DFT results

ClO3 + F channel of gas-phase ClO3F dissociation by B2GP-PLYP-D3(BJ)//ωB97X-D3(BJ) (remark: not checked against measurements) → BDE(0 K) 2.58 eV
bare ruthenium(0001), HfCl4 adsorbed on a full inhibitor layer of 1,3-dimethylimidazol-2-ylidene (bound by IMe → C5H7N2* + ½ H2; 3.8 per nm²), in-plane cell area 1.57 nm² by optB88-vdW//r²SCAN+rVV10 (remark: not checked against measurements) → molecular E_ads, negative for exothermic adsorption -0.63 eV
aluminum- and fluorine-doped tetragonal ZrO2 (space group P42/nmc) with Al on 3.12% of the cation sites and F on 1.56% of the anion sites, fully relaxed, single Zr31AlO63F SQS by HSE06 (remark: not checked against measurements) → calculated Eg (counting any defect levels) 5.76 eV
F occupying the oxygen site in amorphous 3:1:2 In-Ga-Zn oxide by HSE06 (relaxed in HSE06) (remark: a learned potential made the glass; not checked against measurements; the sites that gave a value needn't be typical) → site-to-site standard deviation of the oxygen vacancy filling energy (from ½F2, charge 0 → +1, EF at the conduction band minimum) 0.52 eV, site-to-site standard deviation of the oxygen vacancy filling energy (from ½F2, charge +2 → +1, EF at the conduction band minimum) 0.50 eV
low quartz (SiO2), pair made of a C-on-Si substitution and H at an interstitial site, charge 0, spin 1/2, about C1 symmetry, nucleus: Si with 4 O at 1.60 to 1.61 Å, 2.93 Å from the atom with the most spin by r²SCAN on HSE06 geometries (remark: this charge is never the stable one) → spin density integrated over the atom's Voronoi cell 0.014 electrons
substitutional F on the O site in amorphous Ga-Zn-O (Ga:Zn = 2:1), in place of an O atom that had three Ga nearest neighbors at 1.87, 1.90 and 1.94 Å by HISS (remark: a learned potential made the glass; not checked against measurements; one site in one model) → (+1/−1) transition level below the conduction band 0.48 eV
tetragonal (P42/nmc) ZrO2, clamped to the polar phase's (111) plane at -2% biaxial strain, in its own lowest orientation by LDA (remark: not checked against measurements) → short lattice constant of the pseudocubic cell 5.008 Å, intermediate axis length of the pseudocubic unit cell 5.010 Å, longest pseudocubic axis 5.109 Å
amorphous indium gallium zinc oxide with an atomic ratio of In:Ga:Zn = 1:1:2, O atom (bonded to 3 Zn at 1.88 to 1.91 Å), quenched, defect-free, sample ID 2 by r²SCAN with semicore states (remark: such values missed their lab check; a learned potential made the glass) → C_Q(¹⁷O) 4.75 MHz
4H-SiC (space group P63mc), Be-on-C substitution, quasi-cubic C site, spin moment 0 μB in charge state +4 and 1 μB in charge state +3 by HSE06 (remark: it has rearranged away from the named sites; an unsure charge correction; such energies were too low in their lab check) → Eem for electron capture at q = +4 (vertical, if radiative) 1.90 eV, vertical excitation energy from the defect level to the CBM, initial charge state +3 2.97 eV, vertical emission energy for recombination of a valence band hole with the defect in charge state +3 0.17 eV, vertical hole photoionization energy of the defect in charge state +4 1.24 eV
gas-phase dissociative electron attachment e⁻ + nPrSH → CH3CH2CHSH⁻ + H, parent molecule: 1-propanethiol by r²SCAN-D4//ωB97X-D3(BJ) (remark: not checked against measurements) → 0 K thermochemical limit for the reaction 3.26 eV
zinc-blende InP, B-on-In substitution, neutral charge state, defect density 1×10²⁰ cm⁻³ by PBEsol (partly with r²SCAN force constants) + T-matrix and Boltzmann transport (remark: the same calculation in r2SCAN missed its lab check) → decrease in the lattice contribution to the thermal conductivity at room temperature 57 %, additional thermal resistivity at room temperature 26 m K/kW
gaseous TeF2, name: tellurium difluoride by ωB97M-V//ωB97X-D3(BJ) → cation relaxation energy (E_relaxed − E_neutral geometry) -0.11 eV, negative-ion energy change on relaxing from the neutral's geometry -1.34 eV
ZnInGaO4 (space group R3m), As at an interstitial site, dopant-favourable growth limit, μ_As − μ_As(elemental) = 0 eV by r²SCAN with HSE06 band edges (remark: a lower state may be missing; not checked against measurements) → charge-state +2 formation energy (EF at the VB maximum) -0.20 eV, charge-state +1 formation energy (EF at the VB maximum) 1.95 eV
first intermediate in the aqueous cleavage of the Si-C bond of SiF3-CH3 (a cluster model of a low-k organosilicate) by F⁻, 1 further explicit water, etchant at 1 mol/L, associative path; at this point: adduct by ωB97M-V/SMD//B3LYP-D4 → WBI(Si–C_leaving) 0.78, central Si atomic charge (IAO) 1.96 e, IAO-derived partial atomic charge on the C being displaced -0.95 e
reactant complex of the gas-phase reaction Hf(MeCp)2(CH3)2 + HOSiH2OSiH2OH → Hf(OSiH2OSiH2OH)(MeCp)(CH3)2 + MeCpH, singlet; path: direct proton transfer from the second OH; second reactant: a molecular model of a pair of neighbouring silanols; surface modeled: silica; MeCpH: 1-methylcyclopentadiene by ωB97X-D3(BJ) → entropy change from the isolated reactants at 298 K and 1 bar -179.8 J/(mol K), net charge of the first reactant fragment from Hirshfeld population analysis 0.06 e
gas-phase reaction Zr(CH3)2Cp2 → Zr(CH3)Cp2 + CH3 by RPBE//PBE0-D3(BJ) (remark: not checked against measurements) → ΔrH(298 K) 217.0 kJ mol⁻¹
an isolated pair of neutral Sr and Mo atoms, lowest electronic state found, head-on collision, by centre-of-mass energy by scalar-relativistic ωB97M-V (remark: not checked against measurements) → distance of closest approach at 1 eV 2.415 Å, distance of closest approach at 3 eV 1.986 Å, distance of closest approach at 10 eV 1.682 Å, distance of closest approach at 30 eV 1.437 Å, distance of closest approach at 100 eV 1.157 Å, distance of closest approach at 300 eV 0.909 Å
hydroxylated MgO(111), with 13.1 bridging OH per nm², band of the antisymmetric deformation of CH3 bonded to Si (6 modes per cell) at the reacting site after the step O-H* + SiMe3(NMe2) → O-SiMe3* + HNMe2, 0.9 nm² per periodic cell by PBEsol (remark: not checked against measurements; the product may have lower forms) → IIR per cell (E ⊥ surface) 8.0 km/mol
bare amorphous HfO2, top Hf atom (originally bonded to 5 O) carrying 2 HCOO (the surface has 2 H on its O atoms), 1.19 nm² cell by r²SCAN+rVV10 (remark: a state may be metastable; one patch of a glass that a learned potential made) → q_Bader(Hf) 2.75 e, sum of the Bader charges of the ligands -1.49 e, outward movement of the Hf atom 0.29 Å, minimum Hf-surface bond length 1.94 Å, number of remaining Hf–surface bonds 5
the aqueous cleavage of the Si-O bond of Si(OH)2F-OSiH3 (a cluster model of SiO2) by acid hydrolysis with H3O⁺, 2 further explicit waters, etchant at 1 mol/L, an alternative to the lowest path found, associative path by PBE0-D3(BJ)/SMD//B3LYP-D4 (remark: this method missed its lab check; the vibrations don't confirm a saddle; probably too high, as the hydronium must stay beside the bond) → ΔG‡ at 25 °C (maximum rise in G from the reactants or any prior minimum) 81.8 kJ mol⁻¹
gas-phase reaction GeH2 → GeH + H by PBE0-D3(BJ) → d_reactant(Ge-H), leaving ligand 1.589 Å, total Wiberg-Mayer bond order to the dissociating ligand 0.99, k_rel (relaxed force constant) of the bond undergoing dissociation 214 N/m, net Bader charge on the leaving group in the reactant -0.40 e, ΔE_elec for dissociation into unrelaxed fragments 295 kJ mol⁻¹
a single Cu adatom on W(100) by transition-state theory on PBEsol with r²SCAN+rVV10's prefactor (remark: the same calculation in r2SCAN+rVV10 missed its lab check on barriers) → hop frequency per pathway in the easiest direction at 25 °C 0.041 s⁻¹, hop frequency per pathway in the easiest direction at 100 °C 26 s⁻¹, hop frequency per pathway in the easiest direction at 250 °C 40000 s⁻¹, hop frequency per pathway in the easiest direction at 400 °C 2.4e+06 s⁻¹
the reactant complex of the gas-phase silylation RuF5 + SiH4 → Ru(SiH3)F4 + HF, quartet by r²SCAN-D4//ωB97X-D3(BJ) (remark: not checked against measurements) → ΔH_298 with respect to the isolated reactants -73.8 kJ mol⁻¹
amorphous indium gallium zinc oxide with an atomic ratio of In:Ga:Zn = 5:1:3, Zn atom (bonded to 3 O and 1 H; to 4 O without the defect; 1.65 Å from the defect) at an O vacancy holding one H (charge -1; as H on metal; the missing O was bonded to 1 Ga and 2 Zn; nearest metals Zn at 2.0 Å, Zn at 2.0 Å, Ga at 2.1 Å, In at 2.6 Å and Ga at 3.3 Å) by r2SCAN (remark: such values missed their lab check; a learned potential made the glass; metals trap two of the electrons, and in HSE06 such forms are almost never as stable as charge +1) → nuclear quadrupole coupling constant C_Q of ⁶⁷Zn 19.0 MHz, asymmetry parameter η of the electric field gradient tensor 0.64
binding of the HS⁻ anion to [Zn(H2O)6]²⁺ yielding [Zn(HS)(H2O)4]⁺ + 2 H2O in water, ligand, in any protonation state: sulfide by PBE0-D3(BJ)/SMD//B3LYP-D4 with no outer waters (remark: the same calculation in ωB97M-V/SMD missed its lab check; the method's mean absolute error on like measurements is 8.8 log units) → binding constant expressed as log10 K at 25 °C 14.4
wurtzite AlN alloyed with Mg and Ta at 16.7% and 8.33% of the cation sites, respectively, fully relaxed, single Al36Mg8Ta4N48 SQS by LDA (remark: the same calculation in r2SCAN+rVV10 missed its lab check) → kt² 13.3 %
amorphous indium gallium zinc oxide with an atomic ratio of In:Ga:Zn = 4:2:3, O atom (bonded to 1 In and 1 Ga; 3.06 Å from the defect) at interstitial H (charge -1; as H on metal; nearest metals In at 1.8 Å, Zn at 1.8 Å, Ga at 2.8 Å, In at 2.9 Å and Zn at 3.0 Å) by LAK on r²SCAN geometries (remark: such values missed their lab check; a learned potential made the glass; usually not the lowest form at this charge) → C_Q(¹⁷O) 4.43 MHz
oxygen vacancy in amorphous In–Ga–Zn–O (In:Ga:Zn = 3:2:1), number of atoms: 174, sample index: 5 by DD-PBE0 (remark: a learned potential made the glass; not checked against measurements) → migration energy for long-range transport measured from the global-minimum site, charge state +2 1.29 eV
initially bare Cu(100), after adsorbing 7.9 Br per nm², removal of one surface atom as CuBr(g), 1.01 nm² cell by RPBE//r²SCAN+rVV10 (remark: not checked against measurements; an upper bound) → E_removal (easiest site found, any ligands from the surface) 1.73 eV
formation of Rh(C2H5)ClI(PF3)2 from RhCl(PF3)2 and CH3CH2I by gas-phase oxidative addition by ωB97X-D3(BJ) → entropy of reaction at 298 K and 1 bar -188.4 J/(mol K), ZPE contribution to the enthalpy of reaction 4.3 kJ mol⁻¹
an isolated pair of neutral Li and F atoms, lowest electronic state found, classical scattering by the repulsive part of the potential, by centre-of-mass energy by scalar-relativistic Hartree-Fock (remark: not checked against measurements) → MTCS at 100 eV 0.989 Å², MTCS at 300 eV 0.395 Å², MTCS at 1000 eV 0.135 Å², MTCS at 3000 eV 0.0403 Å²
CH adsorbed on Ir(111) precovered with 7.8 CH per nm², 1.03 nm² cell by r²SCAN+rVV10//rev-vdW-DF2 (remark: the same calculation in rev-vdW-DF2 missed its lab check on clean surfaces) → ΔE_form (ref. CH4(g) and H2(g)) 1.09 eV, change in E_ads with respect to the pristine surface (positive = less strongly bound) 0.68 eV